First-principles data

According to HSE06, Ag2CuSbSe4 [I-42m] has a computed energy gap of 0.00 eV.
According to HSE06, Zr3BrCl7 [P3m1] has a computed energy gap of 1.62 eV.
At the HSE06 level, HfP2Se6 [R3, No. 146] shows a computed energy gap of 2.41 eV.
According to HSE06, Li3YPu2S6 [C2/m] has a computed energy gap of 2.42 eV.
According to HSE06, ClO2GeF5 [C222_1, No. 20] has a computed energy gap of 3.93 eV.
According to r2SCAN, AlPdNi4As [P4/mmm, No. 123] has a computed energy gap of 0.00 eV.
At the HSE06 level, TlFeNpO6 [P-31c] shows a computed energy gap of 2.53 eV.
At the r2SCAN level, gamma-Zn11Pt2 shows a computed energy gap of 0.00 eV.